{"formula": "Hf1 O2", "sg": "Pca2_1", "case": "La substitutional on Hf, charge +1, spin 1, about C1 symmetry, nucleus: Hf with 7 O at 2.03 to 2.26 Å, 8.28 Å from the atom with the most spin", "xc": "HSE06", "remark": "a lower, rearranged state exists; the defect's images may have set the spin's place; the electron may be partly the host's own", "net spin on the atom (in its Voronoi cell) [electrons]": 0.007, "net p spin on the atom (in its PAW sphere) [electrons]": 0.003, "net d spin on the atom (in its PAW sphere) [electrons]": 0.003}
{"formula": "4H-SiC", "sg": "P6_3mc", "case": "Al substitutional on Si, 4H polytype, charge 0, spin 1/2, on the hexagonal site of Si, about C1 symmetry, nucleus: C with 4 Si at 1.89 to 1.90 Å, 6.25 Å from the atom with the most spin", "xc": "DD-PBE0 on HSE06 geometries", "remark": "the cell is far too small for this state; sensitive to the k-mesh", "net spin on the atom (in its Voronoi cell) [electrons]": 0.043}
{"formula": "Hf1 O4 Zr1", "sg": "Pc", "case": "Ti substitutional on Hf neighboring interstitial H, polar orthorhombic phase, Hf and Zr in alternate (001) planes, charge -2, spin 1/2, about C1 symmetry, nucleus: Hf with 1 H at 1.98 Å and 7 O at 2.06 to 2.49 Å, 3.61 Å from the atom with the most spin", "xc": "HSE06", "net spin on the atom (in its Voronoi cell) [electrons]": 0.001, "net d spin on the atom (in its PAW sphere) [electrons]": 0.001}